Compound, Symmetry, System, Method, Remark, Result, experiment
orthorhombic O8 Ti1 V1 W2, Immm, -1.2% (001) biaxial strain, HSE06, not the ground state, calculated band gap 0.00 eV, -
hexagonal Re1 Se4 W1, P-6m2, -, PBE+D3(BJ), -, magnetic moment 0.06 μB/atom, -
Heusler MgNi2In, -, -1.5% (001) biaxial strain, AM05, -, "density of states at the Fermi level 0.574 states/eV per atom; mean Fermi velocity 6.022 10⁵ m/s; energy relative to the unstrained cell 1.462 meV/atom; mean in-plane stress, positive in tension -1.131 GPa", -
cubic Ca1 Fe1 Nb1 O6 Sr1, F-43m, -, AM05, not the ground state, density of states within about 0.2 eV of the Fermi level 0.246 states/eV per atom; spin polarisation near the Fermi level 7.71 %; largest spin moment on one atom 3.793 μB, -
tetragonal B2 Ga1 N4 Sc1, P-42m, -, PBEsol, -, hole mass (harmonic mean over directions) 1.207 m_e, -
caesium fluoride (CsF), -, free-standing 2D crystal, PBEsol, -, lattice constant a 4.121 Å; mean distance to the nearest neighbour 2.864 Å; height between the outermost atoms 3.076 Å, -
tetragonal Ge3 Si1, P-4m2, "under biaxial strain of +3.6% in the (001) plane, other dimensions fixed", SevenNet-l3i5 (machine-learned potential), without LO-TO splitting, highest zone-center phonon 314 cm-1, -
SnSi3CGe3, Pmm2, -1.2% biaxial strain in the (001) plane, r²SCAN, -, lattice constant a 3.713 Å; lattice constant b 7.617 Å; lattice constant c 5.395 Å; density 4.710 g/cm³; mean distance to the nearest neighbour 2.207 Å; shortest distance from Sn to its first shell of neighbours 2.529 Å, -
monoclinic N6 Sn1 Ti5, C2/m, +3% (001) biaxial strain, PBE, -, longest distance from Ti to its first shell of neighbours 2.334 Å; strain normal to the (001) plane -2.108 %, -
monoclinic Ge1 Pt2 Si1, P21/m, "under biaxial strain of +1% in the (001) plane, other dimensions fixed", PBEsol, -, mean distance to the nearest neighbour 2.445 Å; shortest distance from Pt to its first shell of neighbours 2.408 Å; longest distance from Pt to its first shell of neighbours 3.098 Å, -
orthorhombic Co1 Mo1 Nb1 Ru1, Pmmm, +1.2% (001) biaxial strain, PBEsol, -, "density of states within about 0.2 eV of the Fermi level 1.143 states/eV per atom; mean Fermi velocity 4.215 10⁵ m/s; mean in-plane stress, positive in tension 2.529 GPa", -
CdZnSn, P-6m2, at 8 GPa, PBE, -, volume 20.0 Å³/atom, -
tetragonal C3 Nb1 Ta1 Ti1, I4mm, -1.6% (001) biaxial strain, r²SCAN, -, volume 10.6 Å³/atom, -
monoclinic K6 Nb1 S16 Ta1, C2, -, HSE06@PBE, -, calculated smallest direct gap 2.147 eV, -
monoclinic Al1 As4 In3, Cm, -, PBEsol, doubtful: the gap is so narrow that the bands may be crossed or inverted, calculated band gap 0.07 eV, -
orthorhombic As1 Ga2 P1, Cmm2, "-3% uniaxial deformation along [100], cell otherwise fixed", HSE06@PBE, -, calculated smallest direct gap 1.782 eV, "GaP0.5As0.5 (alloy, F-43m): smallest direct gap 2.04 eV (polycrystal, 1e+17 carriers per cm³, 300 K, electroreflectance)"